First-principles data

When the gas-phase ion-pair formation e⁻ + iPrNH2 → CH3CH(CH2)NH2⁺ (rearranged) + H⁻ + e⁻ (parent molecule: isopropylamine) is calculated with r2SCAN-D4//ωB97X-D3(BJ) (remark: not checked against measurements), the thermochemical threshold energy at 0 K is 8.25 eV.

When NH2OH + Si(OH)3(OSiH3) → Si(OH)3(ONH2) + SiH3(OH) (in water) (in pure water, 1 M undissociated molecules, continuum solvation only) is calculated with PBE0-D3(BJ)/SMD//B3LYP-D4 (remark: checked against only a few measurements), the Gibbs energy of reaction at 25 °C is 20.6 kJ/mol.

When a Be-for-Ga substitution (Be_Ga) in GaN (charge -1, defect conc. 1E20 cm-3, w/o free-carrier scattering) is calculated with PBEsol (partly with r2SCAN force constants) + T-matrix and Boltzmann transport (remark: the same calculation in r2SCAN missed its lab check on dopants that give free carriers; the defect's scattering is probably a little low), the lattice thermal conductivity at 300 K (perpendicular to c) is 153 W/(m K) and the lattice thermal conductivity at 300 K (along c) is 147 W/(m K).

When a vacant O site with H and F introduced, near the interface of amorphous Al2O3 on amorphous InGaZn4O7 (0.1 angstroms inside the Al2O3 (amorphous) from interface 1) is calculated with DFT-HSE06 (remark: one site in one model; a nearby site is lower; a lower state of another sort isn't counted; a lower structure may be missing; not checked against measurements), the binding energy (positive if bound) relative to a free H atom and a free F atom (charge +2 before and after) is 8.46 eV, the binding energy (positive if bound) relative to a free H atom and a free F atom (Fermi level at the VBM of amorphous InGaZn4O7) is 8.46 eV, the binding energy (positive if bound) relative to a free H atom and a free F atom (Fermi level at mid-gap of amorphous InGaZn4O7) is 8.46 eV and the binding energy (positive if bound) relative to a free H atom and a free F atom (Fermi level at the CBM of amorphous InGaZn4O7) is 8.46 eV.

We ran B2GP-PLYP-D3(BJ)//ωB97X-D3(BJ) on the EI fragmentation GeF(OH)2 + e⁻ → [OH]⁺ + GeF(OH) + 2e⁻ (gas phase) (remark: not checked against measurements) and found that its thermochemical threshold energy at 0 K is 14.91 eV.

We ran ωB97M-V/SMD//B3LYP-D4 on the third TS of the aqueous Ti(OH)3-OTi(OH)3 + HCl reaction (Ti-O bond-breaking pathway, cluster model of TiO2) (3 further explicit waters, etchant at 1 mol/L, its parts already together, a path on which the metal first binds the new group; at this point: Ti-O breaks) and found that its Ti-O Wiberg bond order (bond to the leaving group) is 0.07, its intrinsic atomic orbital charge on the central Ti is 1.40 e and its intrinsic atomic orbital charge on the leaving O is -0.78 e.

When MoO2Cl2 on hydroxylated monoclinic HfO2(-111) with 2.3 terminal and 2.3 bridging OH per nm² (0.76 intact molecules per nm²) is calculated with HSE06-D3//r2SCAN+rVV10 (remark: not checked against measurements), the adsorption energy (negative if bound) is -2.44 eV.

We ran scalar-relativistic r2SCAN on an isolated pair of neutral Si and Tl atoms (lowest electronic state found, spin-unrestricted) and found that its net number of unpaired spins (1.2 Å apart) is 1, its net number of unpaired spins (1.3 Å apart) is 1, its net number of unpaired spins (1.4 Å apart) is 1, its net number of unpaired spins (1.5 Å apart) is 1, its net number of unpaired spins (1.6 Å apart) is 1 and its net number of unpaired spins (1.8 Å apart) is 1.

We ran DFT-r2SCAN on absorbed moisture (a single H2O, molecular or as two -OH groups) in amorphous indium-gallium-zinc oxide with a metal atom ratio of 2:1:3 (at a site beside a void where it rests at charge 0 as two hydroxyls, with O bonded to Ga at 2.02 Å, In at 2.12 Å, and O bonded to Ga at 1.89 Å, Zn at 2.06 Å, In at 2.43 Å) (remark: a learned potential made the glass; not checked against measurements, and a related check on crystals missed; one site in one model) and found that its energy as two hydroxyls less that as the whole molecule is -0.44 eV.

We ran HSE06 ΔSCF on r2SCAN+rVV10 geometries on an O atom (bonded to C, and to Si of the surface; O-C 1.20 Å, O-surface Si 1.95 Å) of intact adsorbed W(CO)6 on bare Si(100), with buckled dimers (p(2×2)) (coverage 0.85 per nm²) (remark: its lab check passed, but had no case like this; at best metastable, as a reacted form is lower; less sure, as electrons probably drifted into a level that the hole pulls down) and found that its core-level O 1s binding energy (from the vacuum level of the adsorbate-free surface, calibrated to one measured line) is 538.63 eV.

When the reaction Si-O + NH3 → Si-NH2 + H-O of one molecule with one Si-O bond in SiOₓ glass (x = 1.75, simulated as Si40O70) (site selected as typical, Si–O distance 1.61 Å, first shell of 4 O for the attacked Si and 2 Si for the leaving O, Si–O–Si = 142°) is calculated with transition-state theory on r2SCAN+rVV10 (remark: not checked against measurements; the glass is a bond-switching model; other bonds change too; may be several orders of magnitude too high; includes the molecule's move from another atom, where it may react more easily; rough, as the saddle's unstable mode wasn't resolved; no tunnelling or back reaction), the log10 of the rate constant in s⁻¹ (once the molecule is beside the bond, 25 °C) is -22.3.

We ran PBEsol at r2SCAN's lattice on the B–C complex (B_Si–C_O) in alpha-quartz SiO2 (charge +1, C1 symmetry, local vibrational mode: the highest of 4, mainly a stretch of O-C) (remark: its lab check passed, but had no case like this) and found that its harmonic wavenumber is 1481 cm-1.

We ran ωB97M-V//PBE0-D3(BJ) on gaseous Co(Me-amd)3 (Me-amd: N,N'-dimethylacetamidinato) and found that its ground-state spin multiplicity is 1.

When the etch step (*N)2(*NH)SiH + HCl(g) → (*N)2(*NH)SiCl + H2(g) (HCl replacing H) on β-phase Si3N4 (0001) surface functionalized with NH2 at 6.0 groups/nm² and NH at 6.0 groups/nm² (1.50 nm² surface cell) is calculated with r2SCAN+rVV10, the highest occupied level of the slab (after the step, with any gaseous product gone, relative to vacuum) is -4.51 eV, the lowest unoccupied level of the slab (after the step, with any gaseous product gone, relative to vacuum) is -0.60 eV and the change in the cell's outward dipole (after the step, with any gaseous product gone, from the surface before the step) is -0.15 e Å.

When an intermediate of the gas-phase ligand exchange Rh(acac)(cod) + Al(CH3)3 → Rh(CH3)(cod) + Al(acac)(CH3)2 (singlet, with both the old and the new bonds; acac: acetylacetonate, cod: 1,5-cyclooctadiene) is calculated with ωB97X-D3(BJ), the Rh-O distance (bond that the reaction breaks) is 2.09 Å, the Rh-O Mayer bond order (bond that the reaction breaks) is 0.28, the Al-C distance (bond that the reaction breaks) is 2.26 Å, the Al-C Mayer bond order (bond that the reaction breaks) is 0.42, the Rh-C distance (bond that the reaction forms) is 2.13 Å and the Rh-C Mayer bond order (bond that the reaction forms) is 0.72.

When the aqueous cleavage of the Si-H bond of SiH(SiH3)2-H (a cluster model of silicon) by HF2⁻ (no further explicit waters, etchant at 1 mol/L, associative path) is calculated with B3LYP-D4/C-PCM (remark: this method missed its lab check; with so few waters the separated reactants lie too high, so the etchant seems too reactive), the Gibbs energy rise at 25 °C (between the two points that set ωB97M-V's barrier) is 104.1 kJ/mol.

When an O atom (neighbours Ga at 1.96 Å (which has 5 O), In at 2.07 Å (5 O), In at 2.12 Å (4 O); H at 2.26 Å; 2.26 Å from the defect) at interstitial H (charge 0; as H on metal; nearest metals Zn at 1.8 Å, Zn at 1.8 Å, In at 2.7 Å, Ga at 2.9 Å and In at 3.1 Å) in InGaZnO4 (amorphous, low density, 4.75 g/cm³) is calculated with LAK on r2SCAN geometries (remark: a learned potential made the glass; the structure isn't a minimum in HSE06; this form is never the stable one in HSE06), the net s spin on the atom (in its PAW sphere) is 0.004 electrons and the net p spin on the atom (in its PAW sphere) is 0.105 electrons.

When a Ti interstitial (Ti_i) in InP is calculated with DFT-HSE06 (remark: a lower state may be missing; a further charge may be stable; this method missed its lab check), the lowest stable charge is 0.00 e.

We ran RPBE on the Σ35 (513)[11-2] symmetric tilt grain boundary in bcc W (remark: not checked against measurements) and found that its work of separation is 4.30 J/m².

We ran optB88-vdW//rev-vdW-DF2 on the MoOF2 adsorbate on Mo(111) (remark: the same calculation in rev-vdW-DF2 missed its lab check on binding energies) and found that its harmonic free energy of adsorption at 10 Pa (200 °C) is -4.45 eV, its harmonic free energy of adsorption at 10 Pa (300 °C) is -4.15 eV and its harmonic free energy of adsorption at 10 Pa (400 °C) is -3.85 eV.

We ran r2SCAN+rVV10 on HF-adsorbed fluorinated w-ZnO(10-10) (rearranged, with surface F, 0.7 HF/nm²) (1.34 nm² surface cell) (remark: a rebuilt layer, which a real surface needn't reach) and found that its mean Bader charge (added H bonded to 1 O) is 0.58 e and its mean H-O bond length (added H bonded to 1 O) is 0.963 Å.

When the model's 16 In atoms bonded to five O in the amorphous In3GaZn2O8 in a stack of a-HfO2/a-In3GaZn2O8 stack is calculated with PBEsol on HSE06 geometries (remark: atoms' shifts narrowly missed their lab check; one small model of the interface), the mean initial-state In 3d binding-energy shift (relative to the mean line inside the amorphous In3GaZn2O8) is 0.12 eV, the lowest initial-state In 3d binding-energy shift (relative to the mean line inside the amorphous In3GaZn2O8) is -0.17 eV and the highest initial-state In 3d binding-energy shift (relative to the mean line inside the amorphous In3GaZn2O8) is 0.41 eV.

When adsorbed CH2OH on a ruthenium (10-15) surface already covered with 1.8 ethylbenzene molecules per square nanometer (1.69 nm² cell, PhEt: ethylbenzene) is calculated with r2SCAN+rVV10//rev-vdW-DF2 (remark: the same calculation in rev-vdW-DF2 missed its lab check on clean surfaces; the clean surface's cell may differ in width), the change in adsorption energy from the clean surface (positive if weaker) is 0.56 eV.

We ran CCSD(T)//ωB97X-D3(BJ) on the gas-phase dissociative ionization e⁻ + TaF2Cl2 → TaFCl2 + F⁺ + 2 e⁻ (remark: not checked against measurements; a ground state's spin is unsure) and found that its thermochemical threshold energy at 0 K is 23.10 eV.